Simulation summary

Compound; Case; Functional; Remark; Result
gaseous BCl2(OSiH3); name: dichloro(siloxy)borane; binary-encounter-Bethe (BEB) theory on Hartree-Fock orbitals with an ωB97M-V threshold; not checked against measurements; "peak total electron-impact ionization cross section 12.4 Å²; electron energy at the peak of the ionization cross section 74 eV"
gaseous SbHF2; name: difluorohydridoantimony; binary-encounter-Bethe (BEB) theory on Hartree-Fock orbitals with an ωB97M-V threshold; not checked against measurements; "peak total electron-impact ionization cross section 5.77 Å²; electron energy at the peak of the ionization cross section 90 eV"
gaseous Zn(allyl); name: (allyl)zinc; binary-encounter-Bethe (BEB) theory on Hartree-Fock orbitals with an ωB97M-V threshold; not checked against measurements; "peak total electron-impact ionization cross section 11.0 Å²; electron energy at the peak of the ionization cross section 70 eV"
gaseous PO2I; name: iododioxophosphorus; binary-encounter-Bethe (BEB) theory on Hartree-Fock orbitals with an ωB97M-V threshold; not checked against measurements; "peak total electron-impact ionization cross section 9.09 Å²; electron energy at the peak of the ionization cross section 77 eV"
gaseous MoCp(OH); name: (cyclopentadienyl)(hydroxo)molybdenum; binary-encounter-Bethe (BEB) theory on Hartree-Fock orbitals with an ωB97M-V threshold; "not checked against measurements; Hartree-Fock's electronic state may differ from DFT's"; "peak total electron-impact ionization cross section 18.2 Å²; electron energy at the peak of the ionization cross section 74 eV"
gaseous PhSH; name: benzenethiol; binary-encounter-Bethe (BEB) theory on Hartree-Fock orbitals with an ωB97M-V threshold; -; peak total electron-impact ionization cross section 16.2 Å²
gaseous SiMe2(vinyl); name: dimethyl(vinyl)silicon; binary-encounter-Bethe (BEB) theory on Hartree-Fock orbitals with an ωB97M-V threshold; not checked against measurements; "peak total electron-impact ionization cross section 14.3 Å²; electron energy at the peak of the ionization cross section 68 eV"
gaseous GaMe2(PH3); name: dimethyl(phosphine)gallium; binary-encounter-Bethe (BEB) theory on Hartree-Fock orbitals with an ωB97M-V threshold; not checked against measurements; "peak total electron-impact ionization cross section 14.5 Å²; electron energy at the peak of the ionization cross section 66 eV"
gaseous Si(CF3); name: (trifluoromethyl)silicon; binary-encounter-Bethe (BEB) theory on Hartree-Fock orbitals with an ωB97M-V threshold; not checked against measurements; "peak total electron-impact ionization cross section 7.38 Å²; electron energy at the peak of the ionization cross section 92 eV"
gaseous Co(CO)(NO)(N2); name: carbonyl(dinitrogen)(nitrosyl)cobalt; binary-encounter-Bethe (BEB) theory on Hartree-Fock orbitals with an ωB97M-V threshold; "not checked against measurements; its ionization threshold is unsure; Hartree-Fock's electronic state may differ from DFT's; spin-contaminated"; "peak total electron-impact ionization cross section 10.3 Å²; electron energy at the peak of the ionization cross section 104 eV"
gaseous ReS2; name: rhenium disulfide; binary-encounter-Bethe (BEB) theory on Hartree-Fock orbitals with an ωB97M-V threshold; "not checked against measurements; Hartree-Fock's electronic state may differ from DFT's"; "peak total electron-impact ionization cross section 11.7 Å²; electron energy at the peak of the ionization cross section 63 eV"
gaseous Mo(NtBu)2(NMe2)2; name: bis(tert-butylimido)bis(dimethylamido)molybdenum; binary-encounter-Bethe (BEB) theory on Hartree-Fock orbitals with an ωB97M-V threshold; "not checked against measurements; Hartree-Fock's electronic state may differ from DFT's"; "peak total electron-impact ionization cross section 44.8 Å²; electron energy at the peak of the ionization cross section 76 eV"